[optB86b-vdW+U] tetragonal EuCoRuSi2 (space group I-4m2) (remark: doubtful: it includes the strain energy of another functional's geometry): energy of mixing from EuRu2Si2 and EuCo2Si2 in the I4/mmm structure = 1.808 meV/atom